Computed values

methylated a-SiO2 slab modeling SiOCH, bearing 2.8 Si-CH3 groups and 1.4 OH groups per nm², GeCl4 adsorbed, 1.45 nm² surface unit cell | r²SCAN+rVV10 (remark: one patch of a glass that a learned potential made; the slab may have a lower form) | shortest chlorine–hydrogen distance, from the molecule to the surface 2.61 Å | q_Bader of the adsorbed molecule 0.02 e
amorphous Ta2O5 with 4.7×10¹⁴ OH/cm², MoCl5 adsorbed on a full inhibitor layer of aniline (bound by aniline + OH* → C6H6N* + H2O; 3.9 per nm²), less one molecule per cell,, 1.27 nm² surface unit cell | r²SCAN+rVV10 (remark: one patch of a glass that a learned potential made; the adsorbed precursor is ionized, so this holds only at about one per cell; the slab has a lower form) | shortest chlorine–hydrogen distance, from the molecule to the surface 1.96 Å | vertical position of the precursor's Mo atom relative to the topmost non-hydrogen atom of the unperturbed layer, positive above 1.1 Å | q_Bader of the adsorbed molecule -0.67 e
NH2/NH-terminated amorphous Si3N4 (4.3 NH2/nm², 4.3 NH/nm²), HfCl4 adsorbed on a full inhibitor layer of hexafluoroacetylacetone (enol) (bound by Hhfac + NH2* → C5HO2F6* + NH3; 1.7 per nm²), less one molecule per cell,, 1.16 nm² surface unit cell | r²SCAN+rVV10 (remark: one patch of a glass that a learned potential made; the slab has a lower form) | shortest chlorine–hydrogen distance, from the molecule to the surface 2.58 Å | shortest hafnium–nitrogen distance, from the molecule to the surface 2.39 Å | vertical position of the precursor's Hf atom relative to the topmost non-hydrogen atom of the unperturbed layer, positive above -1.9 Å | q_Bader of the adsorbed molecule -0.15 e
Cu2O(100) with 5.6 bridging OH per nm² (a model of copper's native oxide), HfCl4 adsorbed on a full inhibitor layer of 3-hexyne (bound by hexyne + H* → C6H11*; 2.8 per nm²), less one molecule per cell,, 1.43 nm² cell | r²SCAN+rVV10 | shortest chlorine–hydrogen distance, from the molecule to the surface 2.32 Å | shortest hafnium–oxygen distance, from the molecule to the surface 2.11 Å | vertical position of the precursor's Hf atom relative to the topmost non-hydrogen atom of the unperturbed layer, positive above -2.1 Å | q_Bader of the adsorbed molecule -0.12 e
amorphous HfO2 with 6.7×10¹⁴ OH/cm², MoCl5 adsorbed on a full inhibitor layer of 3-hexyne (bound by hexyne + H* → C6H11*; 2.5 per nm²), less one molecule per cell,, 1.19 nm² surface unit cell | r²SCAN+rVV10 (remark: one patch of a glass that a learned potential made) | shortest chlorine–hydrogen distance, from the molecule to the surface 2.05 Å | shortest molybdenum–oxygen distance, from the molecule to the surface 2.28 Å | vertical position of the precursor's Mo atom relative to the topmost non-hydrogen atom of the unperturbed layer, positive above -2.2 Å | q_Bader of the adsorbed molecule -0.90 e
amorphous MoO3 with 4.1 OH per nm² (a model of molybdenum's native oxide), MoO2Cl2 adsorbed on a full inhibitor layer of (dimethylamino)trimethylsilane (bound by SiMe3(NMe2) + H* → SiC3H9* + C2H7N; 2.7 per nm²), 1.46 nm² cell | r²SCAN+rVV10 (remark: a surface atom is drawn up, over an unknown barrier; one patch of a glass that a learned potential made) | shortest chlorine–hydrogen distance, from the molecule to the surface 2.03 Å | shortest molybdenum–oxygen distance, from the molecule to the surface 2.02 Å | vertical position of the precursor's Mo atom relative to the topmost non-hydrogen atom of the unperturbed layer, positive above -0.1 Å | q_Bader of the adsorbed molecule -0.15 e
amorphous TiO2 with 4.1×10¹⁴ OH/cm², MoO2Cl2 adsorbed on a full inhibitor layer of acetylacetone (enol) (bound by Hacac + OH* → C5H7O2* + H2O; 2.0 per nm²), less one molecule per cell,, 1.46 nm² surface unit cell | r²SCAN+rVV10 (remark: a better pose may have been missed; one patch of a glass that a learned potential made) | shortest chlorine–hydrogen distance, from the molecule to the surface 2.57 Å | shortest oxygen–titanium distance, from the molecule to the surface 2.14 Å | shortest molybdenum–oxygen distance, from the molecule to the surface 2.15 Å | vertical position of the precursor's Mo atom relative to the topmost non-hydrogen atom of the unperturbed layer, positive above -1.0 Å | q_Bader of the adsorbed molecule -0.12 e
wurtzite CoO(0001) with 5.7 bridging OH per nm² (a model of cobalt's native oxide), MoO2Cl2 adsorbed on a full inhibitor layer of acetic acid (bound by AcOH + OH* → C2H3O2* + H2O; 5.7 per nm²), less one molecule per cell,, 1.40 nm² cell | r²SCAN+rVV10 | shortest chlorine–hydrogen distance, from the molecule to the surface 2.42 Å | shortest oxygen–cobalt distance, from the molecule to the surface 1.87 Å | shortest molybdenum–oxygen distance, from the molecule to the surface 2.05 Å | vertical position of the precursor's Mo atom relative to the topmost non-hydrogen atom of the unperturbed layer, positive above -0.7 Å | q_Bader of the adsorbed molecule -0.28 e
amorphous Al2O3 with 7.2×10¹⁴ OH/cm², MoO2Cl2 adsorbed on a full inhibitor layer of 1,3-diisopropylimidazol-2-ylidene (bound by IiPr → IiPr*; 0.9 per nm²), 1.11 nm² surface unit cell | r²SCAN+rVV10 (remark: one patch of a glass that a learned potential made; the slab has a lower form) | shortest chlorine–hydrogen distance, from the molecule to the surface 2.26 Å | shortest oxygen–hydrogen distance, from the molecule to the surface 1.89 Å | shortest molybdenum–oxygen distance, from the molecule to the surface 2.07 Å | vertical position of the precursor's Mo atom relative to the topmost non-hydrogen atom of the unperturbed layer, positive above -1.6 Å | q_Bader of the adsorbed molecule -0.20 e
amorphous Si2N2O with 1.7 NH2, 3.4 OH and 3.4 NH per nm², PCl3 adsorbed, 1.18 nm² cell | r²SCAN+rVV10 (remark: one patch of a glass that a learned potential made; the slab has a lower form) | shortest chlorine–hydrogen distance, from the molecule to the surface 2.48 Å | q_Bader of the adsorbed molecule -0.02 e